| Crystal | Method | Remark | Thermochemical threshold energy at 0 K [eV] |
|---|---|---|---|
| the gas-phase ion-pair formation e⁻ + SiCl2(NH2) → SiCl2⁺ + NH2⁻ + e⁻ | ωB97M-V//ωB97X-D3(BJ) | not checked against measurements | 11.57 |